DFT results

At the G₀W₀@r2SCAN level, thallium yttrium telluride (TlYTe$_{4}$) (P4/nbm, tetragonal) (start: r²SCAN, carriers: electrons) shows a G0W0 electron effective mass along the lightest direction of 0.25 mₑ, a largest principal electron effective mass (G₀W₀) of 0.99 mₑ, an assured DOS mass m$_{d}$* for electrons from G₀W₀ of 1.07 mₑ, an electron complexity factor (G0W0) of 5.9 and an assured electron Fermi-surface complexity factor N$_{v}$*K* at the G₀W₀ level of 5.9. According to G₀W₀@r2SCAN, WTeI (F$\bar{4}$3m, cubic) (start: r²SCAN, carriers: electrons) has a G0W0 electron effective mass along the lightest direction of 1.46 mₑ, a largest principal electron effective mass (G₀W₀) of 1.46 mₑ, an assured DOS mass m$_{d}$* for electrons from G₀W₀ of 3.67 mₑ, an electron complexity factor (G0W0) of 4 and an assured electron Fermi-surface complexity factor N$_{v}$*K* at the G₀W₀ level of 4. According to G₀W₀@r2SCAN, YNb3S6 (P6322) (start: r²SCAN, carriers: electrons) has a G0W0 electron effective mass along the lightest direction of 0.53 mₑ, a largest principal electron effective mass (G₀W₀) of 0.76 mₑ, an assured DOS mass m$_{d}$* for electrons from G₀W₀ of 1.35 mₑ, an electron complexity factor (G0W0) of 2.9 and an assured electron Fermi-surface complexity factor N$_{v}$*K* at the G₀W₀ level of 2.9.